Computed values

1. Al1 Ni1 Pt1 Ti1 (F-43m): PET-OMat-S (machine-learned potential) min. optical phonon freq. at Γ (imag. as negative) 26.05 cm-1
2. CuCdAlS3 (Cm), -2% biaxial strain in the (001) plane: DFT-PBEsol min. optical phonon freq. at Γ (imag. as negative) 55.96 cm-1
3. F6 Pb1 Pd1 (R-3), +2% (0001) biaxial strain, out-of-plane dimension fixed: DFT-r2SCAN min. optical phonon freq. at Γ (imag. as negative) 88.92 cm-1, average high-frequency dielectric constant 3.485, isotropically averaged refractive index n(λ → ∞) 1.867
4. SnNbAsO6 (P312): SOGGA min. optical phonon freq. at Γ (imag. as negative) -121.1 cm-1